Computed values

## single ruthenium adatom on Cu(100) whose surface layer is a quarter W
GGA-PBEsol results
remark: the same calculation in r2SCAN+rVV10 missed its lab check on metal adatoms; a lower site may have been missed; probably depends on the cell's size; the added element's arrangement is assumed; one such structure, met by chance
ΔE_ads relative to the free atom, after incorporation into or rearrangement of the surface: -8.394 eV

## a bilayer of ZrSSe (S-Zr-Se from the bottom) on SnSe2 midway between AbC AcB and AbC BaC stacking, sites lettered from the bottom, anions in capitals, strained to a common lattice
rev-vdW-DF2 results
remark: not checked against measurements; sensitive to the choice of valence shells
E − E(AbC AcB): 6.51 meV per unit cell
vertical distance between the nearest atomic planes of adjacent layers: 3.112 Å